Simulation summary

crystal; system; method; remark; result
CuAu-type In0.5Ga0.5As; Cr(i) migration, an ordered alloy, path: the lowest for long-range travel within one plane, charge +1; PBEsol; "a rival form or path lies close; not checked against measurements"; "migration volume (positive if pressure raises the barrier) 5.3 Å³; slope of the migration barrier with tensile biaxial strain in the (001) plane -25 meV/%; slope of the migration barrier with tensile strain under uniaxial stress along [100] of the tetragonal cell (minimum over orientations) -21 meV/%; slope of the migration barrier with tensile strain under uniaxial stress along [100] of the tetragonal cell (maximum over orientations) -2 meV/%"
gaseous AlH3(OMe2); name: (dimethyl ether)trihydridoaluminium; ωB97X-D3(BJ); -; "Hirshfeld charge on the Al atom 0.28 e; Hirshfeld charge on each lone H on the central Al -0.19 e; Hirshfeld charge on the dimethyl ether ligand 0.31 e"
hydroxylated rutile SnO2(110), with 4.7 terminal OH and 4.7 bridging OH per nm², after adsorbing 3.1 HCl per nm²; 1.29 nm² cell; r²SCAN+rVV10; "from a provisional projection; sensitive to the slab's thickness"; "mean ICOHP of the intact back bonds to O before the modification (surface Sn bonded to 1 Cl of the added atoms) -4.54 eV; mean ICOHP of the intact back bonds to O after the modification (surface Sn bonded to 1 Cl of the added atoms) -4.51 eV"
first TS on the Si–O cleavage pathway for water attack on the SiO2 model cluster Si(OH)3-OSi(OH)3 in aqueous solution; "4 further explicit waters, in pure water, associative path; at this point: Si-O forms and 2 H transfers"; ωB97M-V/SMD//B3LYP-D4; -; "Si-O Wiberg bond order (bond to the leaving group) 0.56; intrinsic atomic orbital charge on the central Si 1.87 e; intrinsic atomic orbital charge on the leaving O -1.04 e; Si-O Wiberg bond order (forming bond) 0.51"
reaction MoH2(Cp)* → MoH(Cp)* + H* on Mo(321); -; harmonic transition-state theory on optB88-vdW//rev-vdW-DF2; "the same calculation in rev-vdW-DF2 missed its lab check on barriers; the barrier may be far too high, as the path may not begin at the reactant's lowest pose"; "log10 of the forward rate constant in s⁻¹ (200 °C) 10.8; log10 of the forward rate constant in s⁻¹ (300 °C) 11.5; log10 of the forward rate constant in s⁻¹ (400 °C) 11.9; log10 of the backward rate constant in s⁻¹ (300 °C, per site at unit coverages) 9.6"
amorphous In-Ga-Zn-O (In:Ga:Zn = 1:3:6); "O atom (bonded to 2 In and 1 Ga; 3.61 Å from the defect) at interstitial H (charge -1; as a hydroxyl; nearest metals Zn at 2.5 Å, Zn at 2.6 Å, In at 2.7 Å, Ga at 3.0 Å and Zn at 3.0 Å)"; LAK on r²SCAN geometries; "such values missed their lab check; a learned potential made the glass; it may ionize in a larger cell; metals trap two of the electrons, and in HSE06 such forms are almost never as stable as charge +1; includes a lasting rearrangement of the glass"; quadrupole coupling C_Q of ¹⁷O 5.19 MHz
the Σ53 (6-41)[11-2] symmetric tilt grain boundary in bcc W; -; r²SCAN + Landauer transport; "this method missed its lab check; may not be converged"; "specific resistance 1.30 fΩ m²; mean electron reflection probability 52.0 %; Landauer conductance per area 0.3990 ×10¹⁵ S/m²"
gas-phase reaction Si(OCH3)3(CH2CH2CH3) + SiH(NH2)3 → SiH(OCH3)2(CH2CH2CH3) + Si(NH2)3(OCH3); "second reactant: a molecular model of a hydride on nitride; surface modeled: silicon nitride"; PW6B95-D3(BJ)//ωB97X-D3(BJ); not checked against measurements; reaction enthalpy at 298 K 3.0 kJ/mol
Ge-substituted ZrO2 (monoclinic, P21/c) with a Ge cation fraction of 18.8%; fully relaxed, single Zr26Ge6O64 SQS; HSE06 on r²SCAN+rVV10 geometries; "not checked against measurements; the monoclinic phase is strongly distorted"; calculated band gap (counting any defect levels) 5.21 eV
amorphous InGaZnO4; "H atom (neighbours Zn at 1.67 Å (which has 3 O), Ga at 2.07 Å (5 O), In at 2.26 Å (4 O); nearest O at 2.46 and 2.69 Å) at an O vacancy holding one H (charge -1; as H on metal; the missing O was bonded to 2 In, 1 Ga and 1 Zn; nearest metals Zn at 1.6 Å, Ga at 2.2 Å, In at 2.4 Å, Ga at 3.1 Å and In at 3.3 Å)"; LAK on r²SCAN geometries; "such values missed their lab check, which had only other elements; a learned potential made the glass; metals trap two of the electrons, and in HSE06 such forms are almost never as stable as charge +1"; "quadrupole coupling C_Q of ²H 0.053 MHz; field-gradient asymmetry η 0.46"
α-quartz O2Si; Ga–N defect pair (Ga(Si)–N(O)), charge +1, spin 1/2, about C1 symmetry, nucleus: Ga with 3 O at 1.74 to 2.06 Å and 1 N at 1.95 Å, part of the defect, 1.95 Å from the atom with the most spin; DD-PBE0 on HSE06 geometries; -; "quadrupole coupling eQVzz/h of ⁶⁹Ga -60.6 MHz; net spin on the atom (in its Voronoi cell) -0.006 electrons"
the reaction CH3N(CH3)CH2C(CH3)(O)O* + O* → CH3N(CH3)CHC(CH3)(O)O* + OH* on Cu(111); -; harmonic transition-state theory on r²SCAN+rVV10//rev-vdW-DF2; the same calculation in rev-vdW-DF2 missed its lab check on barriers; "log10 of the forward rate constant in s⁻¹ (200 °C, per site at unit coverages) 2.1; log10 of the forward rate constant in s⁻¹ (300 °C, per site at unit coverages) 4.2; log10 of the forward rate constant in s⁻¹ (400 °C, per site at unit coverages) 5.8; log10 of the backward rate constant in s⁻¹ (300 °C, per site at unit coverages) 4.3"